DFT results

Calculations on W<sub>Ge</sub> in diamond-cubic germanium (at the measured lattice, charge -1, spin 1/2, about D2d symmetry, nucleus: Ge with 4 Ge at 2.45 Å, 6.18 Å from the atom with the most spin, mean of 8 alike) with DD-PBE0 on HSE06 geometries (remark: the isotropic part lacks core polarization) yield an isotropic ⁷³Ge hyperfine coupling a of 0.26 MHz and an axial ⁷³Ge hyperfine coupling b (A∥ = a + 2b) of 0.05 MHz.
Calculations on Mg<sub>Ge</sub> in α-quartz germanium dioxide (charge -1, spin 1/2, about C2 symmetry, nucleus: Ge with 4 O at 1.74 to 1.75 Å, 3.74 Å from the atom with the most spin, mean of 2 alike) with hybrid DFT (HSE06) (remark: the isotropic part lacks core polarization) yield an isotropic ⁷³Ge hyperfine coupling a of 0.53 MHz and an axial ⁷³Ge hyperfine coupling b (A∥ = a + 2b) of -0.03 MHz.
With hybrid DFT (HSE06), we obtain for Cd<sub>Si</sub> in zinc-blende Si<sub>0.5</sub>Ge<sub>0.5</sub> (an ordered alloy, charge -1, spin 1/2, about Cs symmetry, nucleus: Ge with 4 Si at 2.40 to 2.41 Å, 3.79 Å from the atom with the most spin, mean of 2 alike) (remark: sensitive to the k-mesh; the isotropic part lacks core polarization) an isotropic ⁷³Ge hyperfine coupling a of -7.40 MHz and an axial ⁷³Ge hyperfine coupling b (A∥ = a + 2b) of -2.21 MHz.